Computed values

- Ca2BiPdO6 (space group P21/c): r2SCAN shortest Pd–O distance 2.04 Å, shortest Bi–O distance 2.16 Å, shortest Ca–O distance 2.34 Å
- Mn3TeO8 (space group Cmc21, No. 36): r²SCAN+U linear pressure coefficient of E_g -1.2 meV/GPa, theoretical volume deformation potential of the band gap a_V 0.14 eV, theoretical hydrostatic deformation potential of the lowest direct gap (dE/d ln V) 0.14 eV, relative change in magnetic moment per unit volumetric strain, (dM/M)/(dV/V) 0.28, incompressibility K 121 GPa